DFT results

a Si vacancy near the interface of SiO2 on 4H-SiC(1-100), 2.8 Å into the 4H-SiC from interface 1, at a site bonded to 4 C
functional: DFT (r2SCAN)
remark: one site in one model; a metastable level in HSE06; the defect moves or rebonds away from this site; the same calculation in HSE06 missed its lab check
transition level above valence band of 4H-SiC (+1/0): 1.66 eV
transition level above valence band of 4H-SiC (0/-1): 1.07 eV